DFT results

Q: What does r²SCAN+rVV10 shifted to the HSE06 gap give for calcium hydrosulfide (space group P-3m1, #164)?
A: The refractive index at 589 nm (across c) is 1.90 and the refractive index at 589 nm (along c) is 1.89.

Task: estimate the r²SCAN shifted to the HSE06 gap result for LiAsSe2 (space group P1, #1).
Answer: refractive index at 589 nm (at 30° from b) 3.64, refractive index at 589 nm (at 17° from a) 3.96 and refractive index at 589 nm (at 23° from c) 4.19

Task: estimate the r²SCAN+rVV10 shifted to the HSE06 gap result for C18H32MnN2O8P2 (space group P-1, #2).
Answer: refractive index at 589 nm (at 27° from b) 1.55, refractive index at 589 nm (at 32° from a) 1.69 and refractive index at 589 nm (at 35° from c) 1.79

Task: estimate the r²SCAN shifted to the HSE06 gap result for KTl2Rh3F12 (space group R-3m).
Answer: refractive index at 589 nm (across c) 1.88 and refractive index at 589 nm (along c) 1.84